First-principles data

Formula, Symmetry, System, Functional, Remark, Result
CdHgZn2S4, Pm, -, sX-LDA, -, calculated widest band gap in the vicinity of the Fermi level 1.543 eV; calculated HOMO-LUMO energy gap ΔE_HL 1.543 eV
pyrochlore lutetium pyrogermanate, "Fd-3m, no. 227", "antimony substitutional on germanium, site fraction 1/8", HSE06, -, calculated widest band gap in the vicinity of the Fermi level 4.090 eV; calculated HOMO-LUMO energy gap ΔE_HL 0.000 eV
tellurium trioxide (TeO3), -, freestanding sheet, HSEsol, -, calculated widest band gap in the vicinity of the Fermi level 4.675 eV; calculated HOMO-LUMO energy gap ΔE_HL 4.675 eV
Cs2ThBr5I, I4mm, -, HSE06, -, calculated widest band gap in the vicinity of the Fermi level 4.860 eV; calculated HOMO-LUMO energy gap ΔE_HL 4.860 eV
Fr4ClBr3, "Pm-3m, no. 221", "selenium substitutional on bromine, site fraction 1/12", r2SCAN+D3(BJ)-ATM, -, calculated widest band gap in the vicinity of the Fermi level 2.657 eV; calculated HOMO-LUMO energy gap ΔE_HL 0.680 eV
platinum pernitride (PtN2), "Pa-3, no. 205", -, r2SCAN+D3(BJ), -, calculated widest band gap in the vicinity of the Fermi level 1.729 eV; calculated HOMO-LUMO energy gap ΔE_HL 1.729 eV
TaVO5, "Pmc21, no. 26", "neutral vanadium on the tantalum site, cell size N_atoms = 28", DSH, -, calculated widest band gap in the vicinity of the Fermi level 3.805 eV; calculated HOMO-LUMO energy gap ΔE_HL 3.805 eV
Ga2AlPAs2, "P3m1, no. 156", "neutral aluminum-site vacancy (next to 1 As and 3 P), cell size N_atoms = 48", HSE06, "doubtful: the moment doesn't fit the electron count, so bands are partly filled on this k-mesh", calculated widest band gap in the vicinity of the Fermi level 0.642 eV; calculated HOMO-LUMO energy gap ΔE_HL 0.000 eV; total spin magnetic moment of the cell 1.5 μ_B; largest single-site spin moment (m_max) 0.238 μ_B